Simulation summary

Calculations on T2-MgAl2C2 [P-3m1] with HSE06 with spin-orbit coupling where it matters, over all directions yield an electron effective mass of 0.37 mₑ. With HSE06 with spin-orbit coupling where it matters, over all directions, we obtain for orthorhombic ScGaN2 [Pmc21, No. 26] an electron effective mass of 0.31 mₑ. Calculations on orthorhombic Cu2MgSiS4 [Pmn21, No. 31] with DFT (r2SCAN) yield an electron effective mass of 0.56 mₑ. With r²SCAN+rVV10, without spin-orbit coupling, over all directions, we obtain for calcite-type InBO3 [R-3c] an electron effective mass of 0.45 mₑ. With HSE06 with spin-orbit coupling where it matters, over all directions, we obtain for tetragonal Cd4BeSe5 [I-4, No. 82] (carriers: electrons) an electron effective mass of 0.15 mₑ. With DFT (r2SCAN), we obtain for Li2CdSnS4 [Pmn21] an electron effective mass of 0.30 mₑ. With r²SCAN, over all directions, we obtain for cubic Rb2AgBiF6 [Fm-3m, No. 225] an electron effective mass of 0.76 mₑ. Calculations on orthorhombic Sr2CaWO6 [Pmmn, No. 59] with HSE06 with spin-orbit coupling where it matters, over all directions yield an electron effective mass of 1.17 mₑ. Calculations on cubic Sc2Ti2O7 [Fd-3m, No. 227] with r²SCAN+rVV10 yield an electron effective mass of 1.44 mₑ. With HSE06 with spin-orbit coupling where it matters, over all directions, we obtain for orthorhombic Ba4In6O13 [Iba2, No. 45] an electron effective mass of 0.31 mₑ. With HSE06 with spin-orbit coupling where it matters, over all directions, we obtain for monoclinic InGa3O6 [Cm, No. 8] an electron effective mass of 0.27 mₑ. With HSE06 with spin-orbit coupling where it matters, over all directions, we obtain for hexagonal Mg3BN3 [P63/mmc, No. 194] an electron effective mass of 0.36 mₑ. Calculations on chrysoberyl (BeAl2O4) with HSE06 with spin-orbit coupling where it matters, over all directions yield an electron effective mass of 0.43 mₑ. Calculations on trigonal SrAs2O6 [P-31m, No. 162] with HSE06 with spin-orbit coupling where it matters, over all directions yield an electron effective mass of 0.46 mₑ. With HSE06 with spin-orbit coupling where it matters, over all directions, we obtain for TlY3O6 [Ia-3] (carriers: electrons) an electron effective mass of 0.37 mₑ. With HSE06 with spin-orbit coupling where it matters, over all directions, we obtain for spinel CdAl2O4 an electron effective mass of 0.35 mₑ. With r²SCAN+rVV10, we obtain for orthorhombic Y3CoO6 [Cmc21, No. 36] (remark: or more) an electron effective mass of 50.00 mₑ. With HSE06 with spin-orbit coupling where it matters, over all directions, we obtain for Sc3GaO6 [R-3] an electron effective mass of 3.00 mₑ. With r²SCAN+rVV10, without spin-orbit coupling, over all directions, we obtain for trigonal KAlMo2O8 [P-3m1, No. 164] an electron effective mass of 6.36 mₑ. Calculations on 1T-HfS2 with r²SCAN, without spin-orbit coupling, over all directions yield an electron effective mass of 0.63 mₑ.